AlMe3 adsorbed on α-cristobalite SiO2(101) with 4.9 Si-H per nm², coverage 0.61 per nm², intact
functional: RPA@PBEsol//r2SCAN+rVV10
remark: not checked against measurements; counts from the monomer, though the vapour can be largely dimers
E_slab+ads − E_slab − E_ads,free: -0.39 eV

wurtzite AlN with Mg on 4.17% of the cation sites and Si on 4.17% of the cation sites, stress-free, one quasi-random Al44Mg2Si2N48 cell
functional: DFT (LDA)
longitudinal acoustic velocity along c (open circuit): 10.91 km/s

gaseous SiCl(NMe2)2, name: chlorobis(dimethylamido)silicon
functional: ωB97M-V without VV10//ωB97X-D3(BJ)
remark: not checked against measurements
static electronic polarizability (αxx + αyy + αzz)/3: 17.0 Å3

reaction SiClBr2I(g) + e⁻ → SiClBr2(g) + I⁻(g)
functional: CCSD(T)//ωB97X-D3(BJ)
remark: not checked against measurements
Eth (thermochemical, 0 K): 0.03 eV

gaseous InMe3(NHMe2), name: (dimethylamine)trimethylindium
functional: ωB97X-D3(BJ)
zero-point energy EZP: 5.490 eV

Zn on Hf's site near the interface of amorphous HfO2 on amorphous In3GaZn2O8, 5.8 Å into the amorphous HfO2 from interface 2, at a site bonded to 6 O, Fermi level at the VBM of amorphous In3GaZn2O8, against hcp Zn and hcp Hf
functional: DFT-r2SCAN
remark: one site in one model; not checked against measurements
ΔEf, charge state 0: 9.49 eV
ΔEf, charge state -1: 9.82 eV
ΔEf, charge state -2: 10.26 eV

interstitial Mo in a-SiCN:H with 39 at.% H, defect charge +1, ensemble average over cells
functional: DFT-r2SCAN
remark: the glass is a bond-switching model; an electronic state is unsure; a saddle is unconfirmed
QTAIM charge of Mo at the transition state of migration: 0.83 e
transition-state total magnetic moment for migration: 2.5 μB
distance between Mo and the closest neighboring atom in the activated state of migration: 1.80 Å
transition-state strain energy of the glass matrix for migration: 3.82 eV

Mn substituting for Cu at the (211) twin boundary in θ-CuAl2, solute coverage of 1.36 nm⁻²
functional: DFT (LDA)
remark: may include another fault beside the boundary; the functionals differ on the solute's moment
magnetic moment of the Mn impurity: 1.09 μB

Sm-doped tetragonal (P42/nmc) HfO2 with Sm on 6.25% of cation sites and compensating vacancies on 1.56% of O sites, σ = 0, single SQS configuration, Hf30Sm2O63
functional: DFT (LDA)
remark: the same calculation in r2SCAN+rVV10 missed its lab check; the tetragonal cell is distorted, and is tetragonal only on average
mean static dielectric constant at fixed strain: 38.4
lowest eigenvalue of the clamped static dielectric tensor: 22.9
intermediate principal low-frequency dielectric constant at constant strain, ionic plus electronic: 42.8
maximum principal value of the clamped static dielectric tensor (constant strain): 49.5

amorphous oxide with a metal composition of In:Ga:Zn = 5:1:6, 13 non-hydroxyl O atoms (those within 4 Å of the defect) at interstitial H (charge +1; as a hydroxyl; nearest metals Zn at 2.4 Å, Zn at 2.4 Å, In at 2.5 Å, Zn at 2.8 Å and In at 2.9 Å)
functional: DFT-r2SCAN
remark: not checked against measurements; a learned potential made the glass; without the cell's charged background, about 0.2 eV higher per unit of positive charge
mean initial-state chemical shift in O 1s binding energy with respect to the same sites in the defect-free host: 0.05 eV

the aqueous cleavage of the In-N bond of InCl2(H2O)-NH2 (a cluster model of InN) by HF, 3 further explicit waters, etchant at 1 mol/L, a path on which the metal first binds the new group
functional: PBE0-D3(BJ)/SMD//B3LYP-D4
remark: this method missed its lab check; the metal has fewer neighbors than in many solids, so may react far more easily than its film; the metal may hold too few waters; ωB97M-V's barriers on metals are below measured ones
Gibbs free energy barrier at 25 °C (largest rise from the reactants or any preceding minimum): 57.2 kJ mol⁻¹
decadic logarithm of the Eyring–Polanyi rate per bond in s⁻¹ at 25 °C with etchant at 1 mol dm⁻³: 2.8

gas-phase dissociative electron attachment e⁻ + AlH(OMe)2 → Al(OMe)2⁻ + H
functional: CCSD(T)//ωB97X-D3(BJ)
remark: not checked against measurements
Eth (thermochemical, 0 K): 2.16 eV

the reaction CH3CH2CHCH2* → CH3CHCHCH2* + H* on Ru(10-15)
functional: rev-vdW-DF2
remark: not checked against measurements
surface reaction energy ΔE, each adsorbate in its own cell: -0.57 eV

gaseous IrH(CO)3⁻, doublet, anion of: tricarbonylhydridoiridium
functional: ωB97X-D3(BJ)
zero-point energy EZP: 0.847 eV
lowest harmonic vibrational wavenumber: 47 1/cm
highest harmonic frequency ω_max: 2091 1/cm

bare Cu(111) versus β-Si3N4(0001) with 6.0 OH and 6.0 NH per nm², initial uptake of tetrakis(tert-butoxo)hafnium with no inhibitor, precursor at 10 Pa
functional: transition-state theory on r2SCAN+rVV10 (no better than guessing on published processes)
remark: this method missed its lab check on sticking probabilities; first steps on ideal surfaces, not a film's selectivity; the limits are for a further step that takes 1 s or no time; the slab has a lower form; this approach missed its lab check on selectivity
lower limit of log10 of the uptake rate on Cu(111) over that on hydroxylated Si3N4 at 350 °C: 0.9
upper bound on log₁₀(r_Cu(111)/r_Si3N4) for hydroxylated Si3N4 at 350 °C: 4.6

short-circuited Rh/o-Hf0.5Zr0.5O2/Rh heterostructure (polar Pca2_1 phase, all layers (111)-oriented), film thickness 6 cation planes, chemically ordered alloy, face-centered cubic rhodium strained in-plane to match the film, atomically sharp interfaces, single-domain state, P measured from cubic fluorite
functional: PBEsol on r2SCAN+rVV10 geometries
remark: the same calculation in HSE06 missed its lab check
electron barrier height for polarization directed away from the interface: 1.79 eV
electron barrier height for polarization directed toward the interface: 1.88 eV
hole Schottky barrier height with polarization pointing away from the interface: 2.23 eV
hole barrier height for polarization directed toward the interface: 2.14 eV

hydrogen-terminated silicon (110) surface with one H atom on each topmost Si, reaction Si-H* + SiCl4 → Si-Cl* + SiHCl3, surface cell area 1.25 nm²
functional: optB88-vdW//r2SCAN+rVV10
remark: not checked against measurements
final-state energy with products adsorbed, relative to reactants at infinite separation: -0.53 eV
reaction energy from the separated reactants to the separated products: -0.13 eV
energy cost of desorbing the volatile by-product: 0.40 eV

dissociative electron attachment to gas-phase SiH3Cl yielding SiH2Cl⁻ + H
functional: CCSD(T)//ωB97X-D3(BJ)
remark: not checked against measurements
Eth (thermochemical, 0 K): 2.06 eV

cyclo[CCHCHCHCH] adsorbed on Rh(111) precovered with 3.0 I per nm², supercell area of 1.01 nm²
functional: rev-vdW-DF2
remark: this method missed its lab check on clean surfaces
formation energy relative to CH4(g) and H2(g): 4.94 eV
change in adsorption energy relative to the clean surface (positive = weaker binding): 0.14 eV

clean Cu(100), C atom (bonded to H, N and C, and to Cu of the surface; one of 2 alike) of intact adsorbed pyridine, at a coverage of 0.99/nm²
functional: RPBE ΔSCF on r2SCAN+rVV10 geometries
remark: its lab check passed, but had no case like this
Fermi-referenced C 1s XPS binding energy calibrated to a single measured peak: 284.86 eV

H-capped Si0.5Ge0.5(100)-(2×1) (one H per dimer atom) after uptake of 4.9 HF per nm², removal of one surface atom as GeF4(g), 1.23 nm² supercell
functional: r2SCAN+rVV10
remark: not checked against measurements; a rebuilt layer, which a real surface needn't reach; an upper bound; one random arrangement of the alloy
removal energy at the easiest site found, with any ligands taken from the surface: 5.04 eV

reaction Pt(MeCp)* → Pt(cyclo[C(CH2)CHCHCHCH])* + H* on Si-terminated PtSi(011) (axes b < a < c)
functional: rev-vdW-DF2
transition-state C–H bond length for the bond being broken: 1.49 Å
abs(ν_imag) at the TS, rigid slab: 742 1/cm
Bader charge on the adsorbate in the transition state (net): -1.20 e
ZPE correction to the forward barrier: -0.15 eV

InGaZnO4 (amorphous, quench rate = 3 K/ps), Zn atom (bonded to 4 O at 1.92 to 2.06 Å), undefected host, quenched structure no. 2
functional: LAK on r2SCAN geometries
remark: such values missed their lab check; a learned potential made the glass
⁶⁷Zn quadrupole coupling C_Q (eQV_zz/h): -20.3 MHz

monoclinic hafnium oxide in P21/c, vanadium dopant on a hafnium site, using elemental reference phases for the atomic chemical potentials
functional: DFT-HSE06
remark: a hybrid suits this metal reservoir poorly; not checked against measurements
midgap formation energy: 3.57 eV
most stable charge state with the Fermi level at midgap: -1 e
charge-state +1 formation energy (EF at the VB maximum): 2.37 eV
charge-state 0 formation energy (EF at the VB maximum): 3.97 eV
charge-state -1 formation energy (EF at the VB maximum): 6.41 eV
charge-state -2 formation energy (EF at the VB maximum): 11.07 eV

Ir in Fm-3m, cleavage on the (100) plane, cut between atomic planes 1.92 Å apart
functional: RPBE on rescaled r2SCAN geometries
remark: not checked against measurements
ideal work of separation to form two surfaces relaxed with (1×1) periodicity: 5.31 J/m^2
unrelaxed work of separation (both surfaces combined): 5.55 J/m^2
maximum traction under rigid separation (estimated at the r2SCAN peak-traction opening): 42.3 GPa

N replacing O in amorphous SiO2 between platinum (111) electrodes, at interface 1, 1.3 Å away from the last atomic plane of the electrode, bonded to 2×Pt and 1×Si, 9.9×10¹³ cm⁻²
functional: DFT-r2SCAN
remark: one site in one model; only its sign was checked against measurements
electron barrier shift (positive for an increase in effective work function): -0.14 eV

gaseous Fe(NO)2, name: dinitrosyliron
functional: ωB97M-V//ωB97X-D3(BJ)
remark: spin-contaminated; not a one-electron transition, so may not be a spectrum's first strong band
E(cation//cation) − E(cation//neutral): -1.48 eV

gas-phase ion-pair formation e⁻ + Rh(acac)(chd) → Rh(acac)⁻ + chd⁺ + e⁻, acac: acetylacetonato, chd: 1,3-cyclohexadiene
functional: ωB97M-V//ωB97X-D3(BJ)
remark: not checked against measurements; the double hybrid and the other functionals disagree; a ground state's spin is unsure; spin-contaminated
Eth (thermochemical, 0 K): 10.33 eV

aqueous reaction of HCl with Si(OH)3–NHSiH3 (a molecular model of silicon nitride) to cleave the Si–N linkage, with 3 extra water molecules treated explicitly, 1 mol L⁻¹ preassembled etchant, via an associative pathway
functional: DLPNO-CCSD(T)/CBS//B3LYP-D4 plus ωB97M-V/SMD solvation
remark: this method missed its lab check; ωB97M-V's Si-N barriers are far below those from measured etch rates
Gibbs free energy barrier at 25 °C (largest rise from the reactants or any preceding minimum): 46.2 kJ mol⁻¹
log10(k_Eyring/s⁻¹) per bond at 25 °C with 1 mol/L pre-associated etchant: 4.7

gaseous Y(OMe)2, name: dimethoxoyttrium
functional: ωB97X-D3(BJ)
Hirshfeld charge on Y: 0.62 e
Hirshfeld charge per OMe ligand: -0.31 e
Hirshfeld spin density on Y: 0.97
spin population on each methoxido ligand from Hirshfeld analysis: 0.02

coherently strained Ru on Au(110), θ = 1 ML
functional: r2SCAN+rVV10
work function: 4.23 eV
nearest-neighbor distance from the first layer to substrate Au: 2.71 Å
average Bader charge of the first-layer atoms: 0.34 e
magnitude of the topmost atomic layer's Hirshfeld magnetic moment per atom (spin only): 2.44 μB
surface-layer d-band centre with respect to the Fermi level: -1.32 eV

gas-phase reaction NH2CH2CH2NH2 → CH2CHNH2 + NH3
functional: RPBE//PBE0-D3(BJ)
remark: the same calculation in ωB97M-V missed its lab check on main-group barriers
one-step enthalpy of activation, 298 K: 263.6 kJ mol⁻¹